NiPb3P4 (space group I-42m); r²SCAN (remark: doubtful: it includes the strain energy of another functional's geometry); formation enthalpy 0.05 eV per atom
Ta$_{2}$O$_{5}$ (space group Cmmm), (010) face, film thickness 6.5 Å; PBE; ionization potential (IP) 5.58 eV
Zr3CN2 (space group P-3m1), (10-10) surface, 11.3 Å film; SevenNet-0 (machine-learned potential); surface energy per unit area 2.20 J m-2
NaLi$_{2}$N$_{3}$O$_{6}$ (space group Imm2); PBE; highest zone-center phonon frequency of the computed cell 1325 cm-1
δ-WN (space group P$\bar{6}$m2); LAK; density of electronic states g(E) within roughly 0.4 eV on either side of the Fermi level 0.514 states/eV per atom
CaTaFe$_{4}$ (space group F$\bar{4}$3m), neutral vacant Ca site, 24-atom simulation cell, with respect to the elemental phases; MACE-MPA-0 (machine-learned potential); defect formation enthalpy ΔH$_{f}$ 0.40 eV
Mg$_{2}$BeCd$_{2}$Te$_{5}$ (space group R3m); PBE (remark: without LO-TO splitting); maximum zone-center phonon frequency (no LO-TO splitting) 448 cm-1
2H-SnS$_{2}$, isolated sheet, 2-layer-thick film; HSE06@PBE; ionization potential (IP) 7.32 eV [measured: SnS2 (P-3m1): ionisation energy = 6.54 eV]
TiWAl$_{4}$ (space group Amm2), (010) face, film thickness 3.9 Å; r²SCAN+SOC (remark: doubtful: it includes the strain energy of another functional's geometry); surface energy per unit area 1.95 J m-2
K$_{2}$PdC$_{2}$ (space group P$\bar{3}$m1), neutral vacant Pd site, 30-atom simulation cell, with respect to the elemental phases; MS2 (remark: doubtful: it includes the strain energy of another functional's geometry); defect formation enthalpy ΔH$_{f}$ 0.93 eV
Ga$_{2}$Cu, (110)-oriented slab, ~10 Å thick, outermost Ga replaced by Co; PBEsol; electron work function 4.63 eV
Ge$_{4}$H, isolated sheet, Br substitution at the outermost H sites; HSE06; ionization potential (IP) 5.83 eV
GaAlNP (space group P3m1), (11-20) surface, 7.0 Å film; HSE06; ionization potential (IP) 5.85 eV
PdNi (space group R-3m), (10-11) surface, 7.0 Å film; PBE; density of electronic states g(E) within roughly 0.2 eV on either side of the Fermi level 1.698 states/eV per atom; spin polarization around the Fermi energy -69.04 %; maximum spin magnetic moment on a single atom 0.887 Bohr magnetons
Bi2Sb2SeTe5 (space group Pm); r²SCAN+D3(BJ); volume per atom 33.0 A^3/atom
CdHgZn$_{3}$S$_{5}$ (space group R3m); Stillinger-Weber (force field) (remark: without LO-TO splitting); maximum zone-center phonon frequency (no LO-TO splitting) 453 cm-1
ordered Zr$_{0.5}$Ti$_{0.5}$Ge (space group Amm2), (010) face, film thickness 5.8 Å; PBEsol; density of electronic states g(E) within roughly 0.2 eV on either side of the Fermi level 0.867 states/eV per atom
Ga$_{6}$Al$_{2}$AsP$_{5}$Sb$_{2}$ (space group Pm); PBE; formation enthalpy -0.33 eV per atom
ordered Hf$_{0.5}$Zr$_{0.5}$O$_{2}$ (space group Pban), Y at the Hf position, 1-in-4 replacement; LDA (remark: doubtful: the moment doesn't fit the electron count, so bands are partly filled on this k-mesh); M$_{tot}$ per cell 0.852 Bohr magnetons; maximum spin magnetic moment on a single atom 0.066 Bohr magnetons
PbSnSSe (space group P3m1), (11$\bar{2}$0) face, film thickness 6.2 Å; PBEsol; electron affinity (EA) 4.13 eV
fluorite-type PtIn$_{2}$, (111) face, film thickness 7.3 Å; PBE; electron work function 4.01 eV
MoCoNiSi$_{3}$ (space group R3m); PBEsol; calculated VBM–CBM gap 0.00 eV
ordered Cs$_{0.5}$K$_{0.5}$Cl (space group P2$_{1}$/m); PBE+D3(BJ); calculated largest energy gap near the Fermi level 4.661 eV; calculated HOMO-LUMO gap 4.661 eV
SnSi4C5 (space group Imm2), neutral C vacancy (next to 2 Si and 2 Sn), 30-atom cell; PBE (remark: doubtful: the moment doesn't fit the electron count, so bands are partly filled on this k-mesh); M$_{tot}$ per cell 1.858 Bohr magnetons; maximum spin magnetic moment on a single atom 0.171 Bohr magnetons